{"compound": "monoclinic vanadium oxide VO₂", "space_group": "C2/m, no. 12", "method": "DFT-r2SCAN", "saturation magnetization [T]": 0.32, "unsigned degree of spin polarisation at E_F [%]": 100, "energy change from FM to the most stable non-FM ordering [meV per magnetic atom]": 12}
{"compound": "Ba2MnPt2", "space_group": "P-3m1", "method": "r2SCAN+rVV10", "saturation magnetization [T]": 0.00, "unsigned degree of spin polarisation at E_F [%]": 0.00, "energy change from FM to the most stable non-FM ordering [meV per magnetic atom]": -162}